First-principles data

Within GFN1-xTB (tight binding), HfSi4C5 (space group #156) (remark: doubtful) is found to have an effective mass of electrons of 6.33 m_e.
A nanosheet of arsenic tritelluride (+2.4% equibiaxial in-plane strain) was studied in r2SCAN, where its average nearest-neighbour interatomic distance equals 2.697 Å, its separation of the outermost nuclei along the surface normal equals 5.963 Å, its shortest As nearest-neighbour distance equals 2.609 Å and its distance from As to its farthest first-shell neighbor equals 2.992 Å.
ordered Cd0.5Zn0.5Se (space group #115) was studied in PBEsol+U (remark: without LO-TO splitting), where its highest phonon wavenumber at q = 0 (without LO–TO splitting) equals 203 cm-1.
Within PBE0, cubic PTO (relaxed from Pm-3m) is found to have a theoretical band gap of 3.43 eV.